formula; case; functional; remark; ¹⁷⁷Hf isotropic hyperfine parameter a_iso [MHz]; ¹⁷⁷Hf dipolar HFC A_dip (A∥ = A_iso + 2A_dip) [MHz]
ferroelectric orthorhombic HfO2; Sr-for-Hf substitution (Sr(Hf)), charge -1, spin 1/2, about C1 symmetry, nucleus: Hf with 7 O at 2.04 to 2.25 Å, 3.11 Å from the atom with the most spin; PBEsol on HSE06 geometries; "this charge is never the stable one; the electron may be partly the host's own; the isotropic part lacks core polarization"; -6.06; -0.24